## GaBiSe₂ (space group C2/c, #15)
BEEF-vdW results
density of states within about 0.4 eV of the Fermi level: 0.160 states/eV per atom

## Mo₃WTi₂C₆ (space group P3̄m1, #164)
r2SCAN+SOC results
density of states within about 0.4 eV of the Fermi level: 0.443 states/eV per atom

## W₃Se₄ (space group P6₃/m, #176)
r2SCAN meta-GGA results
remark: doubtful: the average over energy may be far from the value at the Fermi level itself, and can even change the other way
density of states within about 0.4 eV of the Fermi level: 0.511 states/eV per atom

## IrGa₂O₆ (space group Pnnm, #58)
GGA-PBEsol results
density of states within about 0.4 eV of the Fermi level: 0.493 states/eV per atom

## AgAuCu₃In (space group P3̄m1, #164), P3̄m1-ordered, unlike-pair fraction 0%
HSE06 hybrid DFT results
density of states within about 0.4 eV of the Fermi level: 0.243 states/eV per atom

## FeNi₉Zn₂ (space group P4/mmm, #123), at a pressure of 2.5 GPa
GGA-PBEsol results
density of states within about 0.4 eV of the Fermi level: 1.051 states/eV per atom
spin polarisation near the Fermi level: -32.42 %
largest spin moment on one atom: 2.611 μB

## Pd₃NiAu₂ (space group P4/mmm, #123), spin polarisation off
GGA-PBEsol results
density of states within about 0.4 eV of the Fermi level: 1.290 states/eV per atom
energy relative to the ferromagnetic start: 106.3 meV per Ni atom

## TaNb₆WC₄ (space group P3m1, #156)
DFT-LDA results
density of states within about 0.4 eV of the Fermi level: 0.460 states/eV per atom

## Ga₃Al₄N₃As₄ (space group Imm2, #44), [010]–[001] shear strain: +2.25%
r2SCAN meta-GGA results
density of states within about 0.4 eV of the Fermi level: 0.100 states/eV per atom
energy relative to the unstrained cell: 1.943 meV/atom
shear stress: 1.636 GPa

## HgSnBi₂ (space group P4₂/mmc, #131)
r2SCAN meta-GGA results
density of states within about 0.4 eV of the Fermi level: 0.523 states/eV per atom

## WNi₂Si₃ (space group Pmc2₁, #26)
GGA-PBEsol results
density of states within about 0.4 eV of the Fermi level: 0.246 states/eV per atom

## ZrMoSn₂S₈ (space group C2/m, #12)
DFT-LDA results
density of states within about 0.4 eV of the Fermi level: 0.465 states/eV per atom